We ran PBEsol on hexagonal ordered Sn0.5Si0.5C (space group P6_3mc, #186) ([1-100], [0001] shear strain component = +1.5%) and found that its harmonic mean of the directional hole effective masses is 0.483 m_0, its strain energy is 0.833 meV per atom and its shear stress is 1.356 GPa.